compound, space group, case, method, remark, thermopower S with 1e+18 carriers/cm³ at 600 K [μV/K], thermopower S with 1e+19 carriers/cm³ at 600 K [μV/K], thermopower S with 1e+20 carriers/cm³ at 600 K [μV/K], thermopower S with 1e+21 carriers/cm³ at 600 K [μV/K]
BaCa₂V₂O₈, "R3̄, rhombohedral", holes, HSE06 + spin-orbit coupling, "The holes are so heavy that they may hop rather than move in bands, which the calculation assumes", 873, 675, 477, 278